Simulation summary

crystal  space group  system  theory  remark  result  measured
CdSiAsCl  P3m1, No. 156  at 6 GPa  vdW-DF-C09  -  average DOS within approximately ±0.2 eV of the Fermi level 0.355 states/eV per atom  -
rock-salt lanthanum arsenide  -  -1.5% biaxial strain in the (110) plane  DFT (r2SCAN)  doubtful  average DOS within approximately ±0.2 eV of the Fermi level 0.041 states/eV per atom  -
hafnium digermanide  Cmcm, No. 63  +1.5% shear strain between [010] and [001]  DFT (PBEsol)  -  average DOS within approximately ±0.2 eV of the Fermi level 0.259 states/eV per atom; total energy per atom referenced to zero strain 0.866 meV per atom; stress in shear 1.085 GPa  -
Pt3Ge5S3Se5  -  sheet  DFT (PBEsol)  -  average DOS within approximately ±0.2 eV of the Fermi level 0.376 states/eV per atom  -
InAl₃Sb₄  Pmm2, No. 25  on the lattice of GaAl3Sb4  DFT (r2SCAN)  -  average DOS within approximately ±0.2 eV of the Fermi level 0.550 states/eV per atom  -
MoReSe₄  P6̄m2, No. 187  -  DFT (r2SCAN)  doubtful: a missing or small moment may come from starting with too little spin, or none  average DOS within approximately ±0.2 eV of the Fermi level 0.551 states/eV per atom  -
CsCl-type AlRh  -  on the lattice of MnRh  r²SCAN+rVV10  -  average DOS within approximately ±0.2 eV of the Fermi level 0.258 states/eV per atom; Hill shear modulus 92.40 GPa; isotropic Young's modulus in the Voigt–Reuss–Hill (VRH) scheme 236.6 GPa; second-order elastic constant C11 278.8 GPa; second-order elastic constant C12 129.6 GPa; second-order elastic constant C44 106.6 GPa  -
HfTi4N5  R-3m  -1.5% uniaxial strain along [11-20]  DFT (PBE)  -  average DOS within approximately ±0.2 eV of the Fermi level 0.415 states/eV per atom; total energy per atom referenced to zero strain 3.010 meV per atom; longitudinal stress in uniaxial tension (+) or compression (−) -6.375 GPa  -
Sr₂HfRuO₆  I4/m, No. 87  on the lattice of Sr2TiRuO6  DFT (r2SCAN)  -  average DOS within approximately ±0.2 eV of the Fermi level 0.240 states/eV per atom; spin polarisation in the vicinity of the Fermi level -100 %; maximum spin magnetic moment on a single atom 1.431 μ_B  -
NaAg₂  Fd3̄m, No. 227  at 2.5 GPa  DFT (PBE)  -  average DOS within approximately ±0.2 eV of the Fermi level 0.280 states/eV per atom; Hill shear modulus 27.23 GPa; isotropic Young's modulus in the Voigt–Reuss–Hill (VRH) scheme 70.95 GPa; second-order elastic constant C11 86.44 GPa; second-order elastic constant C12 46.81 GPa; second-order elastic constant C44 33.68 GPa  -
MnZn₃  P6₃/mmc, No. 194  -  DFT-LDA  -  average DOS within approximately ±0.2 eV of the Fermi level 0.442 states/eV per atom; spin polarisation in the vicinity of the Fermi level -18.55 %; maximum spin magnetic moment on a single atom 2.623 μ_B  MnZn3 (α): ordered moment 2.5 μB (for Mn, neutron diffraction)
NiPt₃Al₆  P3m1, No. 156  -  DFT (PBEsol)  -  average DOS within approximately ±0.2 eV of the Fermi level 0.192 states/eV per atom  -
C15 HfNi2  Fd-3m  -  DFT-LDA  -  average DOS within approximately ±0.2 eV of the Fermi level 0.653 states/eV per atom  -
HfSi₃C₂Ge₂  P3m1, No. 156  at 16 GPa  SCAN  -  average DOS within approximately ±0.2 eV of the Fermi level 0.235 states/eV per atom  -
Cs₂AuBiBr₆  P4/mmm, No. 123  at 3 GPa  DFT (r2SCAN)  doubtful  average DOS within approximately ±0.2 eV of the Fermi level 0.135 states/eV per atom  -
hcp platinum  -  -  DFT (r2SCAN)  doubtful  average DOS within approximately ±0.2 eV of the Fermi level 1.771 states/eV per atom  -